1. Ni₂VGa (space group P4/mmm, no. 123): r2SCAN Im ε_inter at ħω = 3 eV 16, Im ε_inter at ħω = 5 eV 8.9
2. LaZr₃N₄ (space group P6₃/mmc, no. 194): r2SCAN dip position in the reflection spectrum 450 nm, dip reflectivity R_dip 10 %
3. Rb(N₂)(N₃) (space group Pmmn, no. 59): r2SCAN+rVV10 effective electron mass in the b direction 1.9 m_e, electron effective mass along a 9.6 m_e
4. C4H2CoN2O5S (space group P21): r2SCAN+rVV10 elastic shear modulus 16.8 GPa, Young's modulus 43.6 GPa, negative ratio of transverse to axial strain 0.30, mass per unit volume 2.56 g cm⁻³, bulk modulus (K) 30.2 GPa, universal anisotropy index A^U 1.8